Crystal & Symmetry & Theory & E$_{form}$ [eV/atom] \\
\hline
magnesium hafnium arsenide (Mg$_{2}$HfAs) & P4/nmm, #129 & r²SCAN+rVV10 & -0.40 \\